Simulation summary

crystal; space group; system; method; result
Pd; Fd-3m; -; GGA-PBEsol; DOS within ~0.2 eV of EF 1.715 states/eV per atom
AgCoRhNb; Pmmm; -; DFT-LDA; "DOS within ~0.2 eV of EF 0.242 states/eV per atom; avg. Fermi velocity vF 3.788 10⁵ m/s"
NiTi3Si4; Pm; +2.25% equibiaxial strain in (001), other strain components zero; r2SCAN meta-GGA; DOS within ~0.2 eV of EF 0.460 states/eV per atom
Al2RhRu; P4/mmm; -; DFT-LDA; "DOS within ~0.2 eV of EF 0.416 states/eV per atom; avg. Fermi velocity vF 5.462 10⁵ m/s"